Simulation summary

[r2SCAN] BaYAuTe3 (space group Cmcm): energy of formation = -1.46 eV per atom
[r²SCAN+rVV10] monoclinic BRbS4 (space group C2/c, monoclinic): energy of formation = -0.68 eV per atom